{"compound": "CaAu2Al", "space_group": "P63/mmc", "method": "DFT-r2SCAN", "D(E) averaged from about 0.2 eV below to about 0.2 eV above E_F [states/eV per atom]": 0.333}
{"compound": "C₁₀H₁₅N₃S₈", "space_group": "P1", "method": "r2SCAN+D3(BJ)", "remark": "doubtful", "harmonic mean of the directional hole effective masses [m_0]": 7.578}